compound & symmetry & case & theory & remark & result \\
\hline
CsSbSe2 & P21/c & - & r2SCAN+rVV10 & - & shear modulus of elasticity 9 GPa; Young's modulus E 23 GPa \\
AgCu2SbS4 & Pmn21 & - & optB86b-vdW & - & computed band gap E$_g$ 0.00 eV \\
Bi6SeO12 & R-3 & - & r2SCAN+rVV10 & - & calculated density 8.97 g cm⁻³; E$_{compound}$ − E$_{competing}$ phases 89 meV/atom; cohesive energy 3.90 eV/atom \\
Ba(O2)3 & C2/c & - & r2SCAN & - & volume 16.3 Å3/atom \\
LaY$_5$Cu$_4$ & P4/m & - & r2SCAN & - & volume 24.1 Å3/atom \\
CaBi$_2$O$_6$ & P$\bar{3}$1m & temperature: 300 & HSE06 & - & c-axis lattice thermal conductivity at 300 K from the Boltzmann transport equation with HSE06 3.41 W/(m K) \\
Li$_3$FeF$_6$ & R$\bar{3}$ & - & HSE06 & - & computed band gap E$_g$ 5.17 eV \\
MnFeGa & Pnma & - & r2SCAN & - & computed band gap E$_g$ 0.00 eV \\
Ca$_2$Al$_3$Ge & Cm & - & r2SCAN+rVV10 & - & shear modulus of elasticity 34 GPa; Young's modulus E 85 GPa \\
LiMnO2 & Pmmn & - & r2SCAN+U & - & bulk modulus K 116 GPa \\
(100) InTe surface & I4/mcm & - & PBEsol & - & surface energy 0.21 J m-2 \\
A15 V3Si & Pm-3n & (221) surface & PBEsol & - & surface energy 2.86 J m-2 \\
SrTa2Sb2O9 & I4/mmm & (105) surface, another cut & r2SCAN & perhaps lowered by a distortion & surface energy 1.03 J m-2 \\
AgCd$_3$InS$_5$ & P1 & - & HSE06 & - & computed direct band gap 1.82 eV; computed band gap including spin-orbit coupling 1.81 eV \\
Li$_3$MoN$_3$ & Cmc2$_1$ & - & HSE06 & - & computed band gap E$_g$ 2.86 eV \\
inverse spinel NiFe2O4 & Imma & - & r2SCAN+U & - & computed band gap E$_g$ 1.70 eV \\